Computed values

At the r²SCAN+D3(BJ) level, MgZnI4 (P2/m) shows a volume of 33.1 Å^3/atom.
According to DFT (PBE), an ordered In0.2Ga0.4Al0.4Sb(11-20) slab (R3m) (6.7 Å thick) has an ionization potential of 4.73 eV.